HISS run on La2PdZn [P2_1/m], neutral vacancy on the La sublattice (V_La) (next to 3 Pd and 4 Zn), 32-atom cell finished: density of states within about 0.4 eV of the Fermi level = 0.728 states/eV per atom
PBEsol+D3(BJ) run on SrLaAuSTe2 [Cmcm] (remark: doubtful: it includes the strain energy of another functional's geometry) finished: energy of formation = -1.4 eV per atom
DFT-PBEsol run on SrCa3Pd4 [P4/mmm], neutral vacancy on the Sr sublattice (V_Sr), 32-atom cell, from the pure elements finished: defect formation energy = 2.7 eV
PET-OMAD-S (machine-learned potential) run on Hf2Nb2Zn [I4/mmm] finished: volume = 18 Å³ per atom
DFT-PBEsol run on TaRhCu4 [F-43m] finished: highest zone-centre vibration of the computed cell = 401.5 cm⁻¹, Poisson's ratio (Hill average) = 0.316, longitudinal speed of sound in a polycrystal = 5.356 km/s, transverse speed of sound in a polycrystal = 2.776 km/s, elastic Debye temperature = 399.4 K
MACE-MPA-0+D3(BJ) (machine-learned potential) run on HfZr3Sn2S4Se8 [Cm] finished: shear modulus (Hill average) = 21.76 GPa, Young's modulus (Hill average) = 52.59 GPa, highest zone-centre vibration of the computed cell = 313.1 cm⁻¹, energy of mixing from Hf2SnS2Se4 and Zr2SnS2Se4 in the P3m1 structure = 1.286 meV/atom, Poisson's ratio (Hill average) = 0.208
DFT (LDA) run on SrMg2Rh2 [P4/mbm], (100) surface, 3.9 Å film (remark: doubtful: it includes the strain energy of another functional's geometry) finished: surface energy = 1.2 J/m²
HISS run on Sc4RhAu2Ag (10-10) surface [R-3m], 4.1 Å film (remark: doubtful: it includes the strain energy of another functional's geometry) finished: surface energy = 1.4 J/m²